## tricarbonyl(1,3-cyclohexadiene)ruthenium adsorbed on amorphous Si2N2O with 1.7 NH2, 3.4 OH and 3.4 NH per nm², non-dissociative adsorption, θ = 0.85 nm⁻²
r2SCAN+rVV10 results
remark: one small patch, and a learned potential made the glass; the surface is metastable, as it has a lower form
deformation energy of the substrate: 0.04 eV
E_def(adsorbate): 0.01 eV
interaction energy of the deformed adsorbate and surface: -0.85 eV
nonlocal correlation contribution to the adsorption energy (dispersion): -0.49 eV

## Mo(C6H6)2 over Mo(110) half covered by a (2×1) O adlayer in threefold hollows, non-dissociative adsorption, θ = 0.89 nm⁻²
r2SCAN+rVV10 results
remark: at best metastable, as a reacted form is lower in r2SCAN+rVV10
deformation energy of the substrate: 0.03 eV
E_def(adsorbate): 0.02 eV
interaction energy of the deformed adsorbate and surface: -1.35 eV
nonlocal correlation contribution to the adsorption energy (dispersion): -0.63 eV

## Si2Cl6 adsorbed on Si(100)-(2×1), with one Cl on each dimer atom, coverage 0.85 per nm², intact
r2SCAN+rVV10 results
deformation energy of the substrate: 0.00 eV
E_def(adsorbate): 0.07 eV
interaction energy of the deformed adsorbate and surface: -0.47 eV
nonlocal correlation contribution to the adsorption energy (dispersion): -0.36 eV

## NF3 adsorbed on bare TiN(100), coverage 0.86 per nm², intact
r2SCAN+rVV10 results
remark: the program warned about an electronic state; at best metastable, as a reacted form is lower in r2SCAN+rVV10
deformation energy of the substrate: 0.02 eV
E_def(adsorbate): 0.00 eV
interaction energy of the deformed adsorbate and surface: -0.53 eV
nonlocal correlation contribution to the adsorption energy (dispersion): -0.22 eV
zero-point energy change upon adsorption (ΔZPE): 0.00 eV
maximum harmonic frequency of the adsorbate: 859 cm-1

## SnCl4 on a (2×2)-O overlayer at fcc hollows on Ir(111), θ_O = 1/4 ML, non-dissociative adsorption, θ = 0.98 nm⁻²
r2SCAN+rVV10 results
remark: at best metastable, as a reacted form is lower in r2SCAN+rVV10
deformation energy of the substrate: 0.22 eV
E_def(adsorbate): 2.48 eV
interaction energy of the deformed adsorbate and surface: -5.28 eV
nonlocal correlation contribution to the adsorption energy (dispersion): -0.81 eV
zero-point energy change upon adsorption (ΔZPE): 0.02 eV
maximum harmonic frequency of the adsorbate: 371 cm-1

## MeOH adsorbed on Si0.5Ge0.5(100), with OH on each dimer's Si and H on its Ge, on alternate sides of the row, coverage 0.82 per nm², intact
r2SCAN+rVV10 results
remark: one random arrangement of the alloy
deformation energy of the substrate: 0.05 eV
E_def(adsorbate): 0.00 eV
interaction energy of the deformed adsorbate and surface: -0.76 eV
nonlocal correlation contribution to the adsorption energy (dispersion): -0.13 eV
zero-point energy change upon adsorption (ΔZPE): 0.05 eV
maximum harmonic frequency of the adsorbate: 3612 cm-1

## NF3 adsorbed on freestanding graphene, non-dissociative adsorption, θ = 0.77 nm⁻²
r2SCAN+rVV10 results
deformation energy of the substrate: 0.00 eV
E_def(adsorbate): 0.00 eV
interaction energy of the deformed adsorbate and surface: -0.21 eV
nonlocal correlation contribution to the adsorption energy (dispersion): -0.14 eV
zero-point energy change upon adsorption (ΔZPE): 0.01 eV
maximum harmonic frequency of the adsorbate: 1041 cm-1

## atomic Cl adsorbed on bare monoclinic WO3(001), coverage 0.92 per nm²
r2SCAN+rVV10 results
deformation energy of the substrate: 0.23 eV
interaction energy of the deformed adsorbate and surface: -0.90 eV
nonlocal correlation contribution to the adsorption energy (dispersion): -0.18 eV
zero-point energy change upon adsorption (ΔZPE): 0.03 eV
maximum harmonic frequency of the adsorbate: 257 cm-1

## benzaldehyde adsorbed on bare α-MoO3(010), non-dissociative adsorption, θ = 0.77 nm⁻²
r2SCAN+rVV10 results
deformation energy of the substrate: 0.07 eV
E_def(adsorbate): 0.02 eV
interaction energy of the deformed adsorbate and surface: -0.62 eV
nonlocal correlation contribution to the adsorption energy (dispersion): -0.28 eV

## C2H2 on clean α-Al2O3(0001), non-dissociative adsorption, θ = 0.73 nm⁻²
r2SCAN+rVV10 results
deformation energy of the substrate: 1.73 eV
E_def(adsorbate): 2.19 eV
interaction energy of the deformed adsorbate and surface: -5.00 eV
nonlocal correlation contribution to the adsorption energy (dispersion): -0.19 eV
zero-point energy change upon adsorption (ΔZPE): 0.15 eV
maximum harmonic frequency of the adsorbate: 3231 cm-1

## SiH2(NHtBu)2 adsorbed on hydroxylated monoclinic HfO2(-111), with 2.3 terminal OH and 2.3 bridging OH per nm², coverage 0.76 per nm², intact
r2SCAN+rVV10 results
deformation energy of the substrate: 1.33 eV
E_def(adsorbate): 3.98 eV
interaction energy of the deformed adsorbate and surface: -7.02 eV
nonlocal correlation contribution to the adsorption energy (dispersion): -0.94 eV

## CF2 adsorbed on a free monolayer of h-BN, coverage 0.74 per nm², intact
r2SCAN+rVV10 results
deformation energy of the substrate: 0.00 eV
E_def(adsorbate): 0.00 eV
interaction energy of the deformed adsorbate and surface: -0.21 eV
nonlocal correlation contribution to the adsorption energy (dispersion): -0.11 eV
zero-point energy change upon adsorption (ΔZPE): 0.02 eV
maximum harmonic frequency of the adsorbate: 1194 cm-1

## SiMe3Cl adsorbed on bare Ni(111), coverage 1.20 per nm², intact
r2SCAN+rVV10 results
deformation energy of the substrate: 0.05 eV
E_def(adsorbate): 0.04 eV
interaction energy of the deformed adsorbate and surface: -0.78 eV
nonlocal correlation contribution to the adsorption energy (dispersion): -0.44 eV

## Mo(NMe2)4 adsorbed on Co(0001), with a full layer of H in fcc hollows, non-dissociative adsorption, θ = 1.19 nm⁻²
r2SCAN+rVV10 results
deformation energy of the substrate: 0.01 eV
E_def(adsorbate): 0.03 eV
interaction energy of the deformed adsorbate and surface: -1.23 eV
nonlocal correlation contribution to the adsorption energy (dispersion): -0.67 eV

## WCl5(ads) on bare monoclinic-phase ZrO2(-111), non-dissociative adsorption, θ = 0.75 nm⁻²
r2SCAN+rVV10 results
remark: at best metastable, as a reacted form is lower in r2SCAN+rVV10
deformation energy of the substrate: 1.96 eV
E_def(adsorbate): 1.62 eV
interaction energy of the deformed adsorbate and surface: -7.26 eV
nonlocal correlation contribution to the adsorption energy (dispersion): -0.66 eV
zero-point energy change upon adsorption (ΔZPE): 0.03 eV
maximum harmonic frequency of the adsorbate: 387 cm-1

## 2,2,6,6-tetramethyl-3,5-heptanedione (enol) adsorbed on W(110), with half a layer of O in threefold hollows (2×1), non-dissociative adsorption, θ = 0.59 nm⁻²
r2SCAN+rVV10 results
deformation energy of the substrate: 0.29 eV
E_def(adsorbate): 0.43 eV
interaction energy of the deformed adsorbate and surface: -1.94 eV
nonlocal correlation contribution to the adsorption energy (dispersion): -0.92 eV

## WF6 adsorbate on a substrate-free WSe2 monolayer, non-dissociative adsorption, θ = 0.66 nm⁻²
r2SCAN+rVV10 results
remark: the gap nearly closes, so it's sensitive to the cell and method
deformation energy of the substrate: 0.00 eV
E_def(adsorbate): 0.00 eV
interaction energy of the deformed adsorbate and surface: -0.30 eV
nonlocal correlation contribution to the adsorption energy (dispersion): -0.23 eV

## ZrCl4 adsorbed on α-cristobalite SiO2(101) with 4.9 Si-CH3 per nm², coverage 0.61 per nm², intact
r2SCAN+rVV10 results
deformation energy of the substrate: 0.01 eV
E_def(adsorbate): 0.03 eV
interaction energy of the deformed adsorbate and surface: -0.36 eV
nonlocal correlation contribution to the adsorption energy (dispersion): -0.25 eV
zero-point energy change upon adsorption (ΔZPE): 0.01 eV
maximum harmonic frequency of the adsorbate: 419 cm-1

## dicobalt hexacarbonyl tert-butylacetylene adsorbed on amorphous Si3N4 with 4.3 NH2 and 4.3 NH per nm², non-dissociative adsorption, θ = 0.43 nm⁻²
r2SCAN+rVV10 results
remark: one small patch, and a learned potential made the glass; the surface is metastable, as it has a lower form
deformation energy of the substrate: 0.03 eV
E_def(adsorbate): 0.05 eV
interaction energy of the deformed adsorbate and surface: -0.96 eV
nonlocal correlation contribution to the adsorption energy (dispersion): -0.63 eV

## XeF2 adsorbed on fluorinated β-Ga2O3(010), with 2.9 terminal F and 8.7 bridging F per nm², coverage 0.73 per nm², intact
r2SCAN+rVV10 results
remark: the surface is metastable, as it has a lower form
deformation energy of the substrate: 0.40 eV
E_def(adsorbate): 0.21 eV
interaction energy of the deformed adsorbate and surface: -1.88 eV
nonlocal correlation contribution to the adsorption energy (dispersion): -0.24 eV
zero-point energy change upon adsorption (ΔZPE): 0.03 eV
maximum harmonic frequency of the adsorbate: 587 cm-1

## benzotriazole adsorbed on bare Ru(0001), non-dissociative adsorption, θ = 0.99 nm⁻²
r2SCAN+rVV10 results
deformation energy of the substrate: 0.35 eV
E_def(adsorbate): 2.18 eV
interaction energy of the deformed adsorbate and surface: -5.65 eV
nonlocal correlation contribution to the adsorption energy (dispersion): -1.00 eV

## SiH2Cl2 on clean Al(111), non-dissociative adsorption, θ = 0.91 nm⁻²
r2SCAN+rVV10 results
remark: partly dissociated, with a bond stretched by over 18%; at best metastable, as a reacted form is lower in r2SCAN+rVV10
deformation energy of the substrate: 0.18 eV
E_def(adsorbate): 3.80 eV
interaction energy of the deformed adsorbate and surface: -4.69 eV
nonlocal correlation contribution to the adsorption energy (dispersion): -0.30 eV
zero-point energy change upon adsorption (ΔZPE): -0.03 eV
maximum harmonic frequency of the adsorbate: 2193 cm-1

## ZnMe2 adsorbed on bare anatase TiO2(101), coverage 0.86 per nm², intact
r2SCAN+rVV10 results
deformation energy of the substrate: 0.12 eV
E_def(adsorbate): 0.15 eV
interaction energy of the deformed adsorbate and surface: -1.11 eV
nonlocal correlation contribution to the adsorption energy (dispersion): -0.35 eV

## CO on unpassivated GaAs(110), non-dissociative adsorption, θ = 0.74 nm⁻²
r2SCAN+rVV10 results
deformation energy of the substrate: 0.06 eV
E_def(adsorbate): 0.00 eV
interaction energy of the deformed adsorbate and surface: -0.55 eV
nonlocal correlation contribution to the adsorption energy (dispersion): -0.12 eV
zero-point energy change upon adsorption (ΔZPE): 0.05 eV
maximum harmonic frequency of the adsorbate: 2163 cm-1